Simulation summary

With DFT-r2SCAN, we obtain for intermetallic Sc3Ni2In4 in #174 an enthalpy of formation of -0.54 eV per atom.
Calculations on Ta2V3B2 in C2/m with DFT-r2SCAN yield an enthalpy of formation of -0.54 eV per atom.
Calculations on Ga4 Ge1 Pb4 S12 in #114 with DFT-r2SCAN yield an enthalpy of formation of -0.73 eV per atom.
With DFT-r2SCAN, we obtain for iridium zinc boride (Ir2Zn2B) in #63 an enthalpy of formation of -0.33 eV per atom.
With DFT-r2SCAN, we obtain for intermetallic Co2Ni8Ir in #12 an enthalpy of formation of 0.00 eV per atom.
Calculations on lanthanum titanium rhodium antimonide (La2TiRh4Sb3) in #115 with DFT-r2SCAN yield an enthalpy of formation of -0.96 eV per atom.
Calculations on calcium lanthanum gallium oxide (CaLa2GaO) in #123 with DFT-r2SCAN yield an enthalpy of formation of -1.51 eV per atom.
Calculations on LiVOsGe in F-43m with DFT-r2SCAN yield an enthalpy of formation of -0.37 eV per atom.
Calculations on ordered MgW0.5Mo0.5O3 in #1 with r²SCAN+U yield an enthalpy of formation of -2.44 eV per atom.
Calculations on Ca1 Ge2 Ni1 Si1 in #107 with DFT-r2SCAN yield an enthalpy of formation of -0.44 eV per atom.
With r²SCAN+rVV10, we obtain for yttrium scandium antimonide (Y3ScSb2) in #71 an enthalpy of formation of -0.98 eV per atom.
Calculations on potassium silver neptunium selenide (K2AgNp2Se6) in #2 with r²SCAN+rVV10 yield an enthalpy of formation of -1.28 eV per atom.
With DFT-r2SCAN, we obtain for Sc2NiSn6 in Cmmm an enthalpy of formation of -0.36 eV per atom.
Calculations on Br8 La6 Te1 in #148 with r²SCAN+rVV10 yield an enthalpy of formation of -1.85 eV per atom.
With DFT-r2SCAN, we obtain for V2Pd8Ge in Immm an enthalpy of formation of -0.28 eV per atom.
With DFT-r2SCAN, we obtain for cobalt nickel germanide (CoNi3Ge2) in #2 an enthalpy of formation of -0.14 eV per atom.
Calculations on Y3Ru2Si3 in Cmcm with DFT-r2SCAN yield an enthalpy of formation of -0.91 eV per atom.
Calculations on scandium germanide (Sc2Ge) in #62 with DFT-r2SCAN yield an enthalpy of formation of -0.74 eV per atom.
Calculations on MnCoNiZn in F-43m with DFT-r2SCAN yield an enthalpy of formation of -0.15 eV per atom.
Calculations on lithium zinc rhenium oxide (Li4ZnReO6) in #5 with DFT-r2SCAN yield an enthalpy of formation of -1.98 eV per atom.
With DFT-r2SCAN, we obtain for intermetallic Sr3Au3Sn8 in #12 an enthalpy of formation of -0.42 eV per atom.
With DFT-r2SCAN, we obtain for I3 Li6 N1 in #87 an enthalpy of formation of -1.02 eV per atom.
With DFT-r2SCAN, we obtain for Sr3Ni6As2P4 in Immm an enthalpy of formation of -0.83 eV per atom.
Calculations on La3ZnAl2 in P4/mmm with DFT-r2SCAN yield an enthalpy of formation of -0.36 eV per atom.